Calculated properties

- beta-potassium chromate: r2SCAN+rVV10 (remark: without LO-TO splitting) top optical phonon 983 cm⁻¹
- gold oxychloride (AuOCl) (P2_1/c, #14): r2SCAN+D4 (remark: without LO-TO splitting) top optical phonon 660 cm⁻¹
- ZnBe2Br6 (Pmm2): r2SCAN+rVV10 (remark: without LO-TO splitting) top optical phonon 559 cm⁻¹
- KLiHfTe3 (Cmcm, #63): r2SCAN meta-GGA (remark: without LO-TO splitting) top optical phonon 388 cm⁻¹